Simulation summary

thermal ALD of Mo on Mo(110) using CpMo(CO)3H followed by O3, doses: 10 Pa for 2 s then 100 Pa for 10 s, with 5 s purges by a mean-field microkinetic model on rev-vdW-DF2 (worse than guessing on published processes) (remark: this model missed its lab check; the model has no sink for the precursor's carbon, so any that stays limits growth; saturation is unsure, as dense layers rebuild the surface; self-limited growth, with solid MoO2 favoured) → net Mo growth per cycle at 300 °C 5.9 atoms/nm²